Calculated properties

At the PET-OMat-S (machine-learned potential) level, Ca2AgAuP2 (space group P-6m2) shows a lowest q = 0 optical phonon frequency ν_opt (minus sign if imaginary) of 61.36 cm-1.

According to DFT (r2SCAN), Cd3SnS2Te2 (space group P4/mmm) (at 0.5 GPa) has a ΔV/V0 of -0.880 %.